Computed values

1. westerveldite (iron monoarsenide): BEEF-vdW (remark: not the ground state) density of states within about 0.2 eV of the Fermi level 0.682 states/eV per atom, spin polarisation near the Fermi level -62.39 %, largest spin moment on one atom 0.540 μB [observed: ordered moment = 0.5 μB (MnP type, for Fe, double-helical spin order)]
2. Ba-Ni-Zn compound Ba$_2$NiZn (R3m), (11$\bar{2}$0) slab, d$_{slab}$ = 6.5 Å: HSE06 (remark: doubtful: it includes the strain energy of another functional's geometry) surface energy 0.47 J/m²
3. ordered In$_{0.375}$Al$_{0.625}$P$_{0.75}$Sb$_{0.25}$ (Cm), neutral $\mathrm{Cu_{i}}$, 48-site supercell: WC (remark: doubtful: a label or description may not fit the structure that was computed) density of states within about 0.4 eV of the Fermi level 0.078 states/eV per atom
4. CsIF6 (R-3): HSE06 calculated smallest direct gap 5.415 eV
5. thallium monofluoride (010) (Pmmn), d$_{slab}$ = 4.4 Å: PBEsol surface energy 0.18 J/m²
6. fergusonite gadolinium orthoniobate, $\mathrm{P_{O}}$ (3-fold site), substituted fraction x = 1/16: r2SCAN (remark: doubtful: it includes the strain energy of another functional's geometry) substitution energy 7.62 eV
7. AgCuCdGeSe4 (I-4), Zn substituting for Ag, 1 in 4: r²SCAN+rVV10 calculated widest gap near the Fermi level 0.233 eV, calculated gap between filled and empty levels 0.000 eV
8. ScCo2 (P63/mmc): r2SCAN density of states within about 0.4 eV of the Fermi level 0.892 states/eV per atom, spin polarisation near the Fermi level -47.53 %, largest spin moment on one atom 1.687 μB
9. CaIrO$_4$ (calcium iridium oxide) (P2$_1$/c), $\mathrm{Ru_{Ir}}$, substituted fraction x = 1/4: PBEsol density of states within about 0.4 eV of the Fermi level 0.664 states/eV per atom
10. PtPdSi (platinum palladium silicide) (Pm), $\mathrm{Cu_{Pt}}$ (site 1 of 3), substituted fraction x = 1/12: r2SCAN density of states within about 0.4 eV of the Fermi level 0.179 states/eV per atom
11. Rb$_2$PdSe$_2$ (rubidium palladium selenide) (Immm): r2SCAN formation energy -1.05 eV per atom
12. Ga4AlP2Sb3 (Cm), N substituting for P (next to 1 Al and 3 Ga), 1 in 6: TM (remark: doubtful: it includes the strain energy of another functional's geometry) substitution energy 1.21 eV
13. BTeS (P$\bar{1}$): PET-MAD-S 1.6+D3(BJ) (machine-learned potential) volume 26.5 Å³ per atom
14. LaC$_8$ (lanthanum carbide) (P6/mmm), (10$\bar{1}$1) slab, d$_{slab}$ = 12.7 Å: HSE06 calculated band gap 0.00 eV
15. Sc$_2$SbSe (Pnma): r2SCAN lattice constant a 6.839 Å, lattice constant b 4.027 Å, lattice constant c 13.59 Å, density 5.158 g/cm³, mean distance to the nearest neighbour 2.730 Å, shortest distance between two atoms 2.619 Å
16. ScAlGe (scandium aluminum germanide) (P4/nmm), $\mathrm{Hf_{Sc}}$, substituted fraction x = 1/8: HSE06 density of states within about 0.4 eV of the Fermi level 0.369 states/eV per atom
17. Pd$_4$Ge (palladium germanide) (Cmmm), neutral $\mathrm{V_{Pd}}$ (next to 2 Ge and 9 Pd), 30-site supercell: HSE06 density of states within about 0.4 eV of the Fermi level 0.309 states/eV per atom
18. MnRhAsO (P4/nmm), neutral Mn vacancy, 32-atom cell, from the pure elements: PBEsol formation energy -0.13 eV
19. Pt-Pd-Ni compound PtPd$_3$Ni$_4$ (I4/mmm), (100) slab, d$_{slab}$ = 3.8 Å: optB86b-vdW+SOC density of states within about 0.2 eV of the Fermi level 1.805 states/eV per atom, largest spin moment on one atom 0.839 μB, largest orbital moment on one atom, in size 0.097 μB
20. In-Sn-Bi compound InSn$_3$Bi (P2$_1$/m), (010) slab, d$_{slab}$ = 8.0 Å: HSE06 (remark: doubtful: the cells may differ in a second way, such as a distortion that only some of them made, so their differences needn't come from the stated change) work function 4.12 eV
21. Ti$_4$InN$_2$S (P$\bar{6}$m2), $\mathrm{Cd_{In}}$, substituted fraction x = 1/4: r²SCAN+D3(BJ)-ATM density of states within about 0.4 eV of the Fermi level 0.464 states/eV per atom
22. Rb$_2$PdH$_6$ (rubidium palladium hydride) (Fm$\bar{3}$m), neutral $\mathrm{V_{H}}$, 36-atom supercell, referenced to the pure elements: MACE-MPA-0+D3(BJ) (machine-learned potential) formation energy 0.64 eV
23. La3Co2Ge4 (C2/m), (010) surface, 4.2 Å film: HISS (remark: doubtful: it includes the strain energy of another functional's geometry) surface energy 1.16 J/m²
24. Rb2AgAuH6 (I4/mmm), neutral Ag vacancy, 40-atom cell: r²SCAN+D3(BJ) calculated widest gap near the Fermi level 1.427 eV, calculated gap between filled and empty levels 0.000 eV